## GaAlAs2 (P3m1, #156)
DFT (PBE) results
remark: without LO-TO splitting
highest phonon wavenumber at q = 0 (without LO–TO splitting): 358 cm⁻¹

## HfZrS4 (P-3m1, #164)
SevenNet-l3i5+D3(BJ) (machine-learned potential) results
remark: without LO-TO splitting
highest phonon wavenumber at q = 0 (without LO–TO splitting): 369 cm⁻¹